The reaction [C4H9S]* + TiI4 → I* + [C4H9S]TiI3 at a full inhibitor layer of butanethiol (bound by BuSH → C4H9S* + ½ H2; 5.7 per nm²) on bare ruthenium(0001) (1.57 nm² supercell) was studied in r2SCAN+rVV10 (remark: an inhibitor lifts off the surface, over an unknown barrier; includes a rearrangement of the surface), where its atoms-in-molecules (AIM) charge of the reacting Ru atom at the transition state equals 0.12 e, its atoms-in-molecules (AIM) charge of the reacting S atom at the transition state equals -0.54 e, its atoms-in-molecules (AIM) charge of the reacting Ti atom at the transition state equals 1.58 e and its atoms-in-molecules (AIM) charge of the reacting I atom at the transition state equals -0.29 e.

Within transition-state theory on r2SCAN+rVV10, the reaction MoO2(acac)2 → C10H13MoO6* + H* (by C-H scission, on the surface's metal atoms; MoO2(acac)2 = bis(acetylacetonato)dioxomolybdenum) on clean distorted cubic-phase TaN(100) (surface cell area 1.54 nm², p = 10 Pa) (remark: this method missed its lab check on sticking probabilities; a structure isn't fully relaxed; assumes that the H is carried off; crowded by its periodic images; its electronic state is in doubt; other bonds change too; the adsorbed molecule has a nearly broken bond; the ideal slab's distortion is peculiar to this cell) is found to have a log10 of the net turnover frequency in s⁻¹ at 150 °C, neglecting competing reactions of 4.2, a log10 of the net turnover frequency in s⁻¹ at 250 °C, neglecting competing reactions of 4.1, a log10 of the net turnover frequency in s⁻¹ at 350 °C, neglecting competing reactions of 4.1 and a log10 of the net turnover frequency in s⁻¹ at 450 °C, neglecting competing reactions of 4.0.

The reaction HfCl4 → HfCl3* + Cl* at a full inhibitor layer of FC6H4NH2 (bound by FC6H4NH2 → C6H5NF* + ½ H2; 5.4 per nm²), less one molecule per cell, on bare copper(111) (1.48 nm² supercell) was studied in r2SCAN+rVV10 (remark: the inhibitors move aside, over an unknown barrier), where its atoms-in-molecules (AIM) charge of the reacting Cu atom at the transition state equals -0.01 e, its atoms-in-molecules (AIM) charge of the reacting Hf atom at the transition state equals 2.33 e and its atoms-in-molecules (AIM) charge of the reacting Cl atom at the transition state equals -0.62 e.

Within HSE06-D3(BJ)//r2SCAN+rVV10, the reaction HfCl4 → HfCl3* + Cl* at a full inhibitor layer of dichlorodimethylsilane (bound by SiMe2Cl2 + H* → SiC2H6Cl* + HCl; 3.3 per nm²) on amorphous HfO2 with 6.7 OH per 100 Å² of surface (1.19 nm² supercell) (remark: not checked against measurements; an unconfirmed saddle; one patch of a glass that a learned potential made) is found to have a transition-state energy relative to the separated reactants of 0.84 eV, an Ea from the adsorbed state of 1.72 eV and a shift of the transition-state energy by the inhibitor, inhibited less uninhibited surface, each at its best site of 3.21 eV.

The reaction [C6H5N]H* + Ru(EtCp)2 → [C6H5N]Ru(EtCp)* + EtCpH (Ru(EtCp)2 = bis(ethylcyclopentadienyl)ruthenium) at a full inhibitor layer of aniline (bound by aniline → C6H6N* + H*; 1.4 per nm²), less one molecule per cell, on SiO2 (amorphous, dried, strained exposed Si, 1.4 free OH/nm²) (1.45 nm² supercell) was studied in r2SCAN+rVV10 (remark: one patch of a glass that a learned potential made; the slab has a lower form), where its atoms-in-molecules (AIM) charge of the reacting N atom at the transition state equals -1.60 e, its atoms-in-molecules (AIM) charge of the reacting H atom at the transition state equals 0.35 e, its atoms-in-molecules (AIM) charge of the reacting Ru atom at the transition state equals 0.75 e and its atoms-in-molecules (AIM) charge of the reacting C atom at the transition state equals -0.17 e.

Within rev-vdW-DF2//r2SCAN+rVV10, the reaction MoO2(acac)2 → C10H13MoO6* + H* (by C-H scission; MoO2(acac)2 = bis(acetylacetonato)dioxomolybdenum) on bare platinum(111) (1.67 nm² supercell) (remark: r2SCAN+rVV10 missed its lab check on barriers; its electronic state is in doubt) is found to have an Ea from the adsorbed state of 0.74 eV and a transition-state energy relative to the separated reactants of -1.01 eV.

The reaction [C6H13S]* + MoCl5 → Cl* + [C6H13S]MoCl4* at a full inhibitor layer of hexanethiol (bound by HexSH → C6H13S* + ½ H2; 5.9 per nm²), less one molecule per cell, on bare molybdenum(110) (1.54 nm² supercell) was studied in optB88-vdW//r2SCAN+rVV10 (remark: not checked against measurements; the reference layer relaxed to a lower form), where its reaction energy from the separated reactants to the adsorbed products equals -3.94 eV.

The reaction WF6 → WF5* + F* at a full inhibitor layer of bis(dimethylamino)dimethylsilane (bound by SiMe2(NMe2)2 + H* → SiC4H12N* + C2H7N; 1.8 per nm²) on amorphous Al2O3 with 7.2 OH per 100 Å² of surface (surface cell area 1.11 nm², p = 10 Pa) was studied in transition-state theory on r2SCAN+rVV10 (remark: not checked against measurements; a product has no bond to the surface, and might desorb; a surface atom is drawn up, over an unknown barrier; from a constrained structure, not a true saddle; one patch of a glass that a learned potential made; other bonds change too; the slab has a lower form; the top may be a constrained point on the way into the layer; with estimated vibrations), where its log10 of the net turnover frequency in s⁻¹ at 250 °C, neglecting competing reactions equals 0.3, its log10 of the net turnover frequency in s⁻¹ at 400 °C, neglecting competing reactions equals 0.0 and its log10 of the net turnover frequency in s⁻¹ at 550 °C, neglecting competing reactions equals -0.3.

Within transition-state theory on optB88-vdW//r2SCAN+rVV10, the reaction O-[C3H9Si]* + MoO2Cl2 → O-MoOCl2(O[C3H9Si])* at a full inhibitor layer of (dimethylamino)trimethylsilane (bound by SiMe3(NMe2) + H* → SiC3H9* + C2H7N; 2.8 per nm²), less one molecule per cell, on hydroxylated wurtzite ZnO(0001) (5.6 bridging OH/nm²) (surface cell area 1.44 nm², p = 10 Pa) (remark: not checked against measurements; an unconfirmed saddle; other bonds change too; the polar slab has an unscreened field; with estimated vibrations) is found to have a log10 of the forward rate constant from the adsorbed state (s⁻¹) at 400 °C of -3.9.

Within transition-state theory on optB88-vdW//r2SCAN+rVV10, the reaction [C4H9S]* + SiH2I2 → I* + [C4H9S]SiH2I* at a full inhibitor layer of butanethiol (bound by BuSH → C4H9S* + ½ H2; 6.1 per nm²), less one molecule per cell, on bare W(110) (1.48 nm² cell, gas at 10 Pa) (remark: not checked against measurements; from a constrained structure, not a true saddle; the reference layer relaxed to a lower form; the top may be a constrained point on the way into the layer; with estimated vibrations) is found to have an Arrhenius activation energy Ea with the adsorbed state as initial state, T = 400 °C of 0.28 eV, a log10 of the forward rate constant from the adsorbed state (s⁻¹) at 400 °C of 11.1 and a decadic logarithm of the reaction probability per incident molecule at 400 °C of -2.7.

TiI4 adsorbed on a full inhibitor layer of aniline (bound by aniline → C6H6N* + ½ H2; 4.5 per nm²) on bare TiN(100) surface (surface cell area 1.78 nm², p = 10 Pa) was studied in transition-state theory on optB88-vdW//r2SCAN+rVV10 (remark: not checked against measurements; with estimated vibrations), where its log10 of the equilibrium fractional coverage by the intact molecule at 400 °C, ignoring reactions equals -9.8.

Within optB88-vdW//r2SCAN+rVV10, RuO4 adsorbed on bare WC(0001), ending in W (0.88 nm² cell) (remark: not checked against measurements; a bond of the adsorbed molecule is much longer than in the gas; a lower, reacted state exists) is found to have an adsorption energy of the intact molecule, negative when bound of -7.31 eV.

The reaction Mo(PhEt)2 → C16H19Mo* + H* (by C-H scission; Mo(PhEt)2 = bis(ethylbenzene)molybdenum) on amorphous MoO3 with 4.1 OH/nm² (model of the native oxide on Mo) (surface cell area 1.46 nm², p = 10 Pa) was studied in transition-state theory on rev-vdW-DF2//r2SCAN+rVV10 (remark: this method missed its lab check on sticking probabilities; a higher saddle may lie on the way; a lower path may exist; one patch of a glass that a learned potential made; the product can fall back, so it assumes a further step that takes 1 s; with estimated vibrations), where its log10 of the net turnover frequency in s⁻¹ at 150 °C, neglecting competing reactions equals -21.4, its log10 of the net turnover frequency in s⁻¹ at 250 °C, neglecting competing reactions equals -17.4, its log10 of the net turnover frequency in s⁻¹ at 350 °C, neglecting competing reactions equals -14.7 and its log10 of the net turnover frequency in s⁻¹ at 450 °C, neglecting competing reactions equals -13.2.

The reaction MoO2Cl2 → MoOCl2(H)* + O* (in which the surface's Si-Ge bond parts, with what it took from the surface in brackets, with further changes of bonds) on Si0.5Ge0.5(100) with Si–Ge dimers each carrying OH on the Si and H on the Ge, the OH alternating sides along the row (1.22 nm² supercell) was studied in rev-vdW-DF2//r2SCAN+rVV10 (remark: r2SCAN+rVV10 missed its lab check on barriers; a lower, reacted state exists; one random arrangement of the alloy), where its Ea from the adsorbed state equals 0.78 eV.

Within transition-state theory on optB88-vdW//r2SCAN+rVV10, H2 adsorbed on wurtzite CoO(0001) with 5.7 bridging OH per nm² (a model of cobalt's native oxide), carrying the product of Mo(CO)6 → Mo(CO)5* + CO (surface cell area 1.40 nm², p = 10 Pa) (remark: not checked against measurements; this method nearly closes the oxide's gap) is found to have a log10 of the equilibrium fractional coverage by the intact molecule at 250 °C, ignoring reactions of -7.7.

Within transition-state theory on r2SCAN+rVV10, the reaction C2H5O* + H2O → EtOH + OH* at a full inhibitor layer of ethanol (bound by EtOH → C2H5O* + H*; 5.1 per nm²) on clean C54-TiSi2(001) (surface cell area 1.57 nm², p = 10 Pa) (remark: this method missed its lab check on layers' densities and losses; other bonds change too; the reference surface relaxed to a lower form; the slab has a lower form; the surface rearranged as it relaxed) is found to have an Arrhenius activation energy for desorption of the gaseous product at 250 °C of 0.99 eV, a log10 of the prefactor of desorption of the gaseous product in s⁻¹ at 250 °C of 17.4 and a log10 of the desorption rate constant of the gaseous product in s⁻¹ at 250 °C of 7.8.